Calculated properties

At the a collision-limit estimate on ωB97M(2)//PBE0-D3(BJ) level, the gas-phase reaction Y(C5Me5)3 → Y(C5Me5)2 + C5Me5 (remark: not checked against measurements) shows a log₁₀ of the upper-bound high-pressure-limit rate coefficient in s⁻¹ at 200 °C of -1.2, a log₁₀ of the upper-bound high-pressure-limit rate coefficient in s⁻¹ at 300 °C of 3.1 and a log₁₀ of the upper-bound high-pressure-limit rate coefficient in s⁻¹ at 400 °C of 6.2. According to a collision-limit estimate on r2SCAN-D4//PBE0-D3(BJ), the gas-phase reaction SnMe3(NHMe) → SnMe3 + NHMe (remark: not checked against measurements) has a log₁₀ of the upper-bound high-pressure-limit rate coefficient in s⁻¹ at 200 °C of -10.4, a log₁₀ of the upper-bound high-pressure-limit rate coefficient in s⁻¹ at 300 °C of -5.4 and a log₁₀ of the upper-bound high-pressure-limit rate coefficient in s⁻¹ at 400 °C of -1.8. At the a collision-limit estimate on PBE0-D3(BJ) level, the gas-phase reaction SiH2(NCMe) → SiH2 + MeCN (NCMe: acetonitrile) (remark: not checked against measurements) shows a log₁₀ of the upper-bound high-pressure-limit rate coefficient in s⁻¹ at 200 °C of 4.7, a log₁₀ of the upper-bound high-pressure-limit rate coefficient in s⁻¹ at 300 °C of 6.8 and a log₁₀ of the upper-bound high-pressure-limit rate coefficient in s⁻¹ at 400 °C of 8.3. According to a collision-limit estimate on CCSD(T)//PBE0-D3(BJ), the gas-phase reaction Ni(CO)3(N2) → Ni(CO)3 + N2 (remark: not checked against measurements; at the collision or kT/h limit) has a log₁₀ of the upper-bound high-pressure-limit rate coefficient in s⁻¹ at 300 °C of 13.1 and a log₁₀ of the upper-bound high-pressure-limit rate coefficient in s⁻¹ at 400 °C of 13.1. According to a collision-limit estimate on ωB97M-V//PBE0-D3(BJ), the gas-phase reaction TiBr → Ti + Br (remark: not checked against measurements; a ground state's spin is unsure) has a log₁₀ of the upper-bound high-pressure-limit rate coefficient in s⁻¹ at 200 °C of -24.1, a log₁₀ of the upper-bound high-pressure-limit rate coefficient in s⁻¹ at 300 °C of -17.3 and a log₁₀ of the upper-bound high-pressure-limit rate coefficient in s⁻¹ at 400 °C of -12.6. According to a collision-limit estimate on ωB97M-V//PBE0-D3(BJ), the gas-phase reaction [SnEt2]2 → 2 SnEt2 (remark: not checked against measurements) has a log₁₀ of the upper-bound high-pressure-limit rate coefficient in s⁻¹ at 200 °C of 5.0, a log₁₀ of the upper-bound high-pressure-limit rate coefficient in s⁻¹ at 300 °C of 7.4 and a log₁₀ of the upper-bound high-pressure-limit rate coefficient in s⁻¹ at 400 °C of 9.1. At the a collision-limit estimate on r2SCAN-D4//PBE0-D3(BJ) level, the gas-phase reaction BMe3(PMe3) → BMe3 + PMe3 (remark: not checked against measurements) shows a log₁₀ of the upper-bound high-pressure-limit rate coefficient in s⁻¹ at 200 °C of 11.1 and a log₁₀ of the upper-bound high-pressure-limit rate coefficient in s⁻¹ at 300 °C of 12.4. According to a collision-limit estimate on ωB97M-V//PBE0-D3(BJ), the gas-phase reaction SnCl(OiPr)3 → Sn(OiPr)3 + Cl (remark: not checked against measurements) has a log₁₀ of the upper-bound high-pressure-limit rate coefficient in s⁻¹ at 200 °C of -24.5, a log₁₀ of the upper-bound high-pressure-limit rate coefficient in s⁻¹ at 300 °C of -17.3 and a log₁₀ of the upper-bound high-pressure-limit rate coefficient in s⁻¹ at 400 °C of -12.3. According to a collision-limit estimate on ωB97M-V//PBE0-D3(BJ), the gas-phase reaction Pt(dmae)2 → Pt(dmae) + dmae (dmae: 2-dimethylaminoethoxo) (remark: not checked against measurements; unsure, as CCSD(T) disagrees) has a log₁₀ of the upper-bound high-pressure-limit rate coefficient in s⁻¹ at 200 °C of -33.5, a log₁₀ of the upper-bound high-pressure-limit rate coefficient in s⁻¹ at 300 °C of -23.7 and a log₁₀ of the upper-bound high-pressure-limit rate coefficient in s⁻¹ at 400 °C of -16.7. At the a collision-limit estimate on r2SCAN-D4//PBE0-D3(BJ) level, the gas-phase reaction ScCl2(NiPr2) → ScCl2 + NiPr2 (remark: not checked against measurements) shows a log₁₀ of the upper-bound high-pressure-limit rate coefficient in s⁻¹ at 200 °C of -21.0, a log₁₀ of the upper-bound high-pressure-limit rate coefficient in s⁻¹ at 300 °C of -13.9 and a log₁₀ of the upper-bound high-pressure-limit rate coefficient in s⁻¹ at 400 °C of -8.9. At the a collision-limit estimate on ωB97M-V//PBE0-D3(BJ) level, the gas-phase reaction MoCl4(PMe3)2 → MoCl3(PMe3)2 + Cl (remark: not checked against measurements) shows a log₁₀ of the upper-bound high-pressure-limit rate coefficient in s⁻¹ at 200 °C of -17.0, a log₁₀ of the upper-bound high-pressure-limit rate coefficient in s⁻¹ at 300 °C of -11.1 and a log₁₀ of the upper-bound high-pressure-limit rate coefficient in s⁻¹ at 400 °C of -7.0. According to a collision-limit estimate on PBE0-D3(BJ), the gas-phase reaction InCl2(SH) → InCl2 + SH (remark: not checked against measurements) has a log₁₀ of the upper-bound high-pressure-limit rate coefficient in s⁻¹ at 200 °C of -14.1, a log₁₀ of the upper-bound high-pressure-limit rate coefficient in s⁻¹ at 300 °C of -8.6 and a log₁₀ of the upper-bound high-pressure-limit rate coefficient in s⁻¹ at 400 °C of -4.7. According to a collision-limit estimate on PBE0-D3(BJ), the gas-phase reaction InH2(NHMe) → InH2 + NHMe (remark: not checked against measurements) has a log₁₀ of the upper-bound high-pressure-limit rate coefficient in s⁻¹ at 200 °C of -12.4, a log₁₀ of the upper-bound high-pressure-limit rate coefficient in s⁻¹ at 300 °C of -7.1 and a log₁₀ of the upper-bound high-pressure-limit rate coefficient in s⁻¹ at 400 °C of -3.4. According to a collision-limit estimate on r2SCAN-D4//PBE0-D3(BJ), the gas-phase reaction Te(NHtBu)2 → Te(NHtBu) + NHtBu (remark: not checked against measurements) has a log₁₀ of the upper-bound high-pressure-limit rate coefficient in s⁻¹ at 200 °C of 0.6, a log₁₀ of the upper-bound high-pressure-limit rate coefficient in s⁻¹ at 300 °C of 4.2 and a log₁₀ of the upper-bound high-pressure-limit rate coefficient in s⁻¹ at 400 °C of 6.7. At the a collision-limit estimate on ωB97M-V//PBE0-D3(BJ) level, the gas-phase reaction InMeCl2 → InMeCl + Cl (remark: not checked against measurements) shows a log₁₀ of the upper-bound high-pressure-limit rate coefficient in s⁻¹ at 200 °C of -25.6, a log₁₀ of the upper-bound high-pressure-limit rate coefficient in s⁻¹ at 300 °C of -18.1 and a log₁₀ of the upper-bound high-pressure-limit rate coefficient in s⁻¹ at 400 °C of -12.8. At the a collision-limit estimate on PBE0-D3(BJ) level, the gas-phase reaction Hf(SMe)4 → Hf(SMe)3 + SMe (remark: not checked against measurements) shows a log₁₀ of the upper-bound high-pressure-limit rate coefficient in s⁻¹ at 200 °C of -22.8, a log₁₀ of the upper-bound high-pressure-limit rate coefficient in s⁻¹ at 300 °C of -15.4 and a log₁₀ of the upper-bound high-pressure-limit rate coefficient in s⁻¹ at 400 °C of -10.3.